At the r2SCAN+rVV10 level, the band of the O-H stretch of hydrogen-bonded OH bonded to Hf and Si (one mode per cell) at the reacting site before the step O-HfCl3* + MeOH → O-HfCl2(OMe)* + HCl (earlier: HfCl4 binds at O-H and loses Cl as HCl) on α-cristobalite SiO2(101) with a single-silanol density of 4.9 nm⁻² (1.6 nm² cell) (remark: not checked against measurements) shows an integrated IR absorption intensity per cell, polarised along the surface normal of 0.5 km/mol.